Simulation summary

Within DFT (r2SCAN), La2Pt2Pd4B (space group I4/mmm) (+2% biaxial strain in the (001) plane) is found to have a calculated energy gap of 0.00 eV.